{"formula": "AlV", "sg": "Pmma", "xc": "DFT-LDA", "remark": "doubtful: it includes the strain energy of another functional's geometry", "relative energy vs. the Cmmm polymorph [meV atom⁻¹]": 14.56}
{"formula": "Pt3Cu", "sg": "I4/mmm", "xc": "HSE06 hybrid DFT", "remark": "doubtful: it includes the strain energy of another functional's geometry", "relative energy vs. the Cmmm polymorph [meV atom⁻¹]": 67.57}